Computed values

R-3c α-Ga<sub>2</sub>O<sub>3</sub> with 1.56% Ge_Ga (Ge concentration 6.5×10²⁰ cm⁻³), periodic neutral impurities, r2SCAN lattice of the undoped host, spin-orbit coupling neglected; TASK on r²SCAN geometries (remark: not checked against measurements); E<sub>F</sub> relative to the CB edge: 0.815 eV
ZnO (P63mc) with As on 1.39% of the Zn sites (5.9×10²⁰ cm⁻³), periodic array of neutral dopants, at the undoped r2SCAN lattice, site symmetry m, no spin-orbit coupling; TASK on r²SCAN geometries (remark: not checked against measurements; another form is close in energy, and other methods may prefer it); VBM energy of the doped crystal relative to the pristine VBM, after alignment at the host cores: 0.009 eV; spectral weight retained by the valence band edge: 90 %; As share of the VB edge: 0.1 %; E<sub>C</sub>(doped) − E<sub>C</sub>(undoped) with the host cores aligned: 0.087 eV; unfolded spectral weight of the conduction band minimum: 91 %; As-projected weight of the conduction-band edge: 2.3 %
Si (silicon) (Fd-3m), Ni_Si at the vacancy-type Frank partial, Burgers vector 1/3⟨111⟩, line along ⟨110⟩, fault plane (111), core structure: 5/7 ring, with every atom fourfold, one defect per 15.4 Å of line; HSE06 on r²SCAN geometries (remark: the same calculation in r2SCAN missed its lab check); defect–dislocation binding energy at E<sub>F</sub> = E<sub>V</sub> + 0.17 eV, positive for attraction: 2.16 eV; defect–dislocation binding energy at E<sub>F</sub> = E<sub>V</sub> + 0.92 eV, positive for attraction: 1.98 eV
8-formula-unit perovskite BaZrO<sub>3</sub> cell containing 1 In in place of Zr and 1 H on interstitial sites, most stable configuration found, stress-free, Pm symmetry, pseudocubic setting (a ≤ b ≤ c); GGA-PBEsol (remark: the same calculation in r2SCAN+rVV10 missed its lab check); frequency of the soft mode polarized along a: 109 1/cm; soft phonon frequency for polarization along b: 102 1/cm; ω<sub>soft</sub> (E ∥ c): 127 1/cm; soft-mode dielectric strength normalised to the sum over all polar phonons (E ∥ a): 0.32; fraction of the b-axis ionic permittivity due to the soft mode: 0.27; Δε<sub>soft</sub>/ε<sub>ion</sub> along c: 0.15
elementary step C<sub>2</sub>H<sub>6</sub>_ad → 2 CH<sub>3</sub>_ad on Al-terminated Ni<sub>2</sub>Al<sub>3</sub>(10-11); rev-vdW-DF2 (remark: this method missed its lab check); energy barrier for the surface reaction from the adsorbed initial state: 2.23 eV; E<sub>TS</sub> − E(gas-phase reactant): 2.01 eV
Mo(110)/monoclinic HfO<sub>2</sub>(010)/Mo(110) with an excess of 5.6 O atoms nm⁻², O atom (bonded to 3 Hf at 2.06 to 2.17 Å and 1 Mg at 2.28 Å; bonded to the added Mg; 4.4 Å into the monoclinic HfO2(010) from the electrode's outer plane) at Mg on Hf's site (3.2 Å into the monoclinic HfO2(010) from the electrode's outer plane) in a stack; LAK ΔSCF on r²SCAN geometries (remark: atoms' shifts narrowly missed their lab check; one small model of the interface); ΔE<sub>B</sub>(O 1s) relative to the same atom in the defect-free system: -0.66 eV
amorphous SiO2 with 2.1 OSiMe3 and 2.1 OH per nm², etch step (*O)3Si(OH) + HF(g) + HF(g) → (*O)3SiF + HF(g) + H2O(g) (HF replacing OH, with a second HF as the proton's relay), at the Si that starts bonded to O at 1.60, O at 1.61, O at 1.62 and O at 1.65 Å, whose 1.62 Å bond breaks, 1.45 nm² cell; r²SCAN+rVV10 (remark: not checked against measurements; one patch of a glass that a learned potential made; one site of one small amorphous model); total binding energy of the two coadsorbed reactants relative to the free molecules and surface (negative if bound): -1.18 eV; ΔE (separated reactants → separated products): -0.15 eV; ΔE<sub>rxn</sub> from isolated reactants to adsorbed products (before desorption): -1.26 eV; E<sub>des</sub> (both gaseous products together): 1.11 eV
Ru monomer at an A step (square microfacet) on Ru(0001), with Zn at every third edge site; GGA-PBEsol (remark: the same calculation in r2SCAN+rVV10 missed its lab check on barriers; the adatom is metastable, as it's lower once it enters or rearranges the surface; a lower route may have been missed; the added element's arrangement is assumed); hopping activation energy on the upper side of the step, on the terrace: 0.851 eV; barrier for adatom descent by rolling over the step edge, from the upper-edge site: 1.069 eV
surface reaction H<sub>2</sub>* + Br* → HBr* + H* at the Si-terminated HfSi(210) facet (axis convention b < c < a); harmonic transition-state theory on rev-vdW-DF2 (remark: this method missed its lab check on barriers; probably too high; no saddle, and the path may rise further); log10(k<sub>f</sub>/s⁻¹) at 200 °C, per site at unit coverages: -7.2; log10(k<sub>f</sub>/s⁻¹) at 300 °C, per site at unit coverages: -3.4; log10(k<sub>f</sub>/s⁻¹) at 400 °C, per site at unit coverages: -0.8; log₁₀(k_−1/s⁻¹), reverse step, per site with θ = 1 for each reacting adsorbate, T = 300 °C: 8.4
reaction MoH2Cp2(g) + 2/3 CH3OH(g) → Mo(s) + 10/3 CH3CCH(g) + 2/3 HCHO(g); rev-vdW-DF2 (remark: this method missed its lab check, putting depositions too far uphill); reaction energy without zero-point or thermal corrections: 5.10 eV; reaction free energy ΔG(T = 200 °C, p<sub>i</sub> = 1 bar for each gas): 2.71 eV; reaction free energy ΔG(T = 300 °C, p<sub>i</sub> = 1 bar for each gas): 2.24 eV; reaction free energy ΔG(T = 400 °C, p<sub>i</sub> = 1 bar for each gas): 1.78 eV
HfSiO<sub>4</sub> (hafnium silicate) (I4<sub>1</sub>/amd), vanadium-on-Hf substitution, charge -1, spin 1, about Cs symmetry, nucleus: Si with 4 O at 1.62 to 1.63 Å, 2.85 Å from the atom with the most spin; PBEsol on HSE06 geometries; N↑ − N↓ in the atom's Voronoi cell: 0.000 electrons
amorphous indium gallium oxide with an atomic In:Ga ratio of 3:1, O atom (bonded to 3 In and 1 Ga; 2.27 Å from the defect) at interstitial H (charge -1; as a hydroxyl; nearest metals In at 2.4 Å, Ga at 2.6 Å, In at 2.6 Å, In at 2.7 Å and In at 2.8 Å); LAK on r²SCAN geometries (remark: such values missed their lab check; a learned potential made the glass; it may ionize in a larger cell; metals trap two of the electrons, and in HSE06 such forms are almost never as stable as charge +1); ¹⁷O quadrupole coupling C_Q (eQV_zz/h): -3.00 MHz
diamond(111), with one H on each top C atom, after replacing 9.1 H per nm² by F, reaction H(surface) + 1/2 F2(g) → F(surface) + 1/2 H2(g), 0.88 nm² cell; r²SCAN+rVV10 (remark: this method missed its lab check on metals); mean differential reaction energy over the range from zero to this coverage: -2.02 eV
a-InGaZnO (In:Ga:Zn = 1:2:1), H atom (neighbours In at 1.76 Å (which has 4 O), Zn at 1.94 Å (3 O); nearest O at 2.67 and 2.76 Å) at an O vacancy holding one H (charge -1; as H on metal; the missing O was bonded to 1 In, 1 Ga and 1 Zn; nearest metals Zn at 1.7 Å, Ga at 1.9 Å, In at 2.6 Å, Ga at 3.0 Å and Ga at 3.4 Å); HSE06 on r²SCAN geometries (remark: such values missed their lab check, which had only other elements; a learned potential made the glass; it may ionize in a larger cell; metals trap two of the electrons, and in HSE06 such forms are almost never as stable as charge +1); ²H quadrupolar coupling constant (C_Q): 0.063 MHz; asymmetry η<sub>Q</sub> of the quadrupole coupling tensor: 0.18
vapor-phase conversion of RhF<sub>6</sub> and Zn(C<sub>2</sub>H<sub>5</sub>)<sub>2</sub> into Rh(C<sub>2</sub>H<sub>5</sub>)F<sub>5</sub> and Zn(C<sub>2</sub>H<sub>5</sub>)F by exchange of ligands; ωB97M-V//ωB97X-D3(BJ) (remark: not checked against measurements); transition-state enthalpy at 298 K relative to the separated reactants, quartet path, step 1 of 2: -391.2 kJ/mol
gaseous W(PF3), name: (trifluorophosphine)tungsten; binary-encounter-Bethe (BEB) theory on G0W0 levels//ωB97X-D3(BJ) (remark: not checked against measurements; a ground state's spin is unsure); maximum total electron-impact ionization cross section: 13.9 Å²; electron energy E<sub>max</sub> at peak ionization cross section: 76 eV